When Nb_Ge in pyrite-type GeN2 (site fraction 1/16) is calculated with HISS, the calculated occupied-unoccupied gap is 2.438 eV, the total spin moment per cell is 1 μB and the largest local spin magnetic moment μ_spin is 0.580 μB.
We ran r2SCAN+rVV10 on Pb_Ag in trigonal RbKAg2Te2 (rubidium potassium silver telluride) [P-3m1, #164] (site fraction 1/8) and found that its calculated occupied-unoccupied gap is 0.186 eV.
We ran HSE06 on neutral V_Ti (site 1 of 5) in monoclinic Ti5Pt4NiGe5 (titanium platinum nickel germanide) [Cm, #8] (45-site supercell) and found that its calculated occupied-unoccupied gap is 0.000 eV.
We ran HISS on P_O (site 1 of 3) in monoclinic Al2O3 (aluminum oxide) [P2_1/c, #14] (doped with 4.17% phosphorus) and found that its calculated occupied-unoccupied gap is 2.042 eV, its total spin moment per cell is 1 μB and its largest local spin magnetic moment μ_spin is 0.438 μB.
We ran BEEF-vdW on Hg_In in tetragonal AgInSe2 (site fraction 1/10) and found that its calculated occupied-unoccupied gap is 0.000 eV.
When Zn substituting for Hg (next to 4 Te) in Hg4STe3 [P-4m2] (1 in 16) is calculated with HSE06, the calculated occupied-unoccupied gap is 0.195 eV.
When Bi_Se (site 3 of 4) in rhombohedral Cd5HgSe6 (cadmium mercury selenide) [R3, #146] (site fraction 1/12) is calculated with DD-RSH-CAM (remark: doubtful: a hybrid seldom loses a moment, so this one has probably kept a false state from its start), the calculated occupied-unoccupied gap is 0.000 eV, the total spin moment per cell is 0.000 μB and the largest local spin magnetic moment μ_spin is 0.000 μB.
We ran PBEsol on neutral V_Hg in rhombohedral ZrHgS2 (zirconium mercury sulfide) [R-3m, #166] (28-site supercell) (remark: doubtful) and found that its calculated occupied-unoccupied gap is 0.080 eV.